Computed values

compound & space group & system & theory & remark & result \\
\hline
In2SiO5 & Pnnm & - & r²SCAN & - & rms displacement at 298 K (O, a) 0.091 Å; rms displacement at 298 K (O, b) 0.083 Å; rms displacement at 298 K (O, c) 0.090 Å \\
GaAlN2 & Pmc21 & electrons & PBEsol on HSE06 bands & - & drift mobility at 300 K (a) 1000 cm²/(V s); drift mobility at 300 K (b) 990 cm²/(V s); drift mobility at 300 K (c) 780 cm²/(V s) \\
hexagonal FeGe & - & - & r²SCAN & - & percent change of axes for 1 percent of volume (a) 0.33; percent change of axes for 1 percent of volume (c) 0.33 \\
ZrTe3 & P21/m & - & r2SCAN with spin–orbit coupling & The undoped crystal's own electrons and holes change the coefficient by 10 μV/K or more up to 10²¹ per cm³ at 300 K, up to 10²¹ at 600 K and up to 10²¹ at 900 K, and the second set's often at heavier doping and lower temperature too. Those values, of which some even have their sign reversed, hang on the overlap, and on giving electrons and holes the same relaxation time. r2SCAN can close a real gap. HSE06 gives these bands no gap & undoped Seebeck coefficient (best conducting, 300 K) -24 μV/K; undoped Seebeck coefficient (best conducting, 600 K) -46 μV/K; undoped Seebeck coefficient (best conducting, 900 K) -62 μV/K; undoped Seebeck coefficient (second, 300 K) 9 μV/K; undoped Seebeck coefficient (second, 600 K) 24 μV/K; undoped Seebeck coefficient (second, 900 K) 41 μV/K \\